DFT results

Crystal	Symmetry	Case	Theory	Remark	Result
Cu2IrNi2	Imm2, no. 44	-	MACE-MPA-0 (machine-learned potential)	-	shear modulus (Hill average) 74.83 GPa; Young's modulus (Hill average) 197.5 GPa; Poisson's ratio (Hill average) 0.319; longitudinal speed of sound in a polycrystal 4.860 km/s; transverse speed of sound in a polycrystal 2.504 km/s; elastic Debye temperature 363.1 K
CoRu3Ta4	I4/mmm, no. 139	-	SevenNet-0 (machine-learned potential)	-	shear modulus (Hill average) 19.44 GPa; Young's modulus (Hill average) 56.25 GPa; elastic constant C11 233.5 GPa; elastic constant C12 122.2 GPa; elastic constant C13 170.2 GPa; elastic constant C33 185.7 GPa
Ca3NSb2Sc	Immm, no. 71	-	MACE-MPA-0 (machine-learned potential)	-	shear modulus (Hill average) 34.96 GPa; Young's modulus (Hill average) 85.97 GPa; Poisson's ratio (Hill average) 0.230; longitudinal speed of sound in a polycrystal 4.938 km/s; transverse speed of sound in a polycrystal 2.926 km/s; elastic Debye temperature 331.9 K
Pt3Ti5	P4/mmm, no. 123	-	MACE-MPA-0 (machine-learned potential)	doubtful: it relaxed to a cell whose proportions differ from the given one's by over 8%	shear modulus (Hill average) 53.89 GPa; Young's modulus (Hill average) 147.4 GPa; elastic constant C11 216.7 GPa; elastic constant C12 158.1 GPa; elastic constant C13 169.0 GPa; elastic constant C33 256.6 GPa
ZrSi5C6	P-4m2	-	PET-MAD-S 1.6 (machine-learned potential)	doubtful: the cell is unstable against strain in DFT	shear modulus (Hill average) 108.8 GPa; Young's modulus (Hill average) 275.3 GPa; elastic constant C11 434.6 GPa; elastic constant C12 18.17 GPa; elastic constant C13 128.3 GPa; elastic constant C33 339.6 GPa
CoPt3	Cmmm	-	EAM (force field)	-	shear modulus (Hill average) 79.51 GPa; Young's modulus (Hill average) 217.9 GPa; Poisson's ratio (Hill average) 0.370; longitudinal speed of sound in a polycrystal 4.490 km/s; transverse speed of sound in a polycrystal 2.037 km/s; elastic Debye temperature 284.0 K
As5BGa6N2	Cm, no. 8	-	PET-OMat-S (machine-learned potential)	-	shear modulus (Hill average) 43.51 GPa; Young's modulus (Hill average) 108.6 GPa; Poisson's ratio (Hill average) 0.248; longitudinal speed of sound in a polycrystal 4.929 km/s; transverse speed of sound in a polycrystal 2.853 km/s; elastic Debye temperature 356.7 K
AgLi3Sc4Se8	P-3m1, no. 164	at the lattice parameters of Li3AgLu4Se8	PET-OMAD-S (machine-learned potential)	-	shear modulus (Hill average) 23.54 GPa; Young's modulus (Hill average) 58.48 GPa; elastic constant C11 84.29 GPa; elastic constant C12 23.61 GPa; elastic constant C13 12.83 GPa; elastic constant C33 75.01 GPa